First-principles data

amorphous Ta2O5, reaction Ta-O + H2S → Ta-SH + H-O of one molecule with one Ta-O bond, at one 1.9 Å bond picked as typical, with the attacked Ta bonded to 6 O, and the leaving O to 2 Ta at an angle of 141° to the bond, at the transition state; r2SCAN+rVV10 (remark: a learned potential made the glass; other bonds change too; the attacked bond doesn't fully break); Bader charge of the attacked Ta: 2.87 e; Bader charge of the leaving O: -1.19 e; Bader charge of the molecule's S: -0.41 e; Bader charge of the transferred H: 0.37 e